Simulation summary

* Cd6Hg5MgS6Te6 (No. 157): WC (remark: doubtful: it includes the strain energy of another functional's geometry) enthalpy of mixing ΔH_mix from the P3m1 end members CdHgSTe and CdMgSTe 16.66 meV per atom